Computed values

crystal	symmetry	theory	result
CrTiSiC3	P3m1	MS-PBEl	volume 11.7 Å³/atom
CoPd4Ni2Fe	P4mm	MACE-MPA-0 (machine-learned potential)	elastic constant C44 110.9 GPa; Poisson's ratio (Hill average) 0.308; longitudinal speed of sound in a polycrystal 5.260 km/s; transverse speed of sound in a polycrystal 2.769 km/s; elastic Debye temperature 387.3 K